Simulation summary

rutile germanium(IV) oxide (#136), H–N defect pair (Hᵢ–N_O), Cs-symmetric defect, net charge 0 | HSE06 at r²SCAN's lattice | H···A distance (A = nearest acceptor faced by the defect H, here O): 1.979 angstrom | N–H bond length at the defect: 1.018 angstrom